Computed values

Compound, Space group, Functional, Remark, ΔE_mix vs. Pm-3m YCd and Pm-3m LuCd [meV atom⁻¹]
Y2LuCd3, "P-3m1, no. 164", DFT-LDA, doubtful: it includes the strain energy of another functional's geometry, -0.115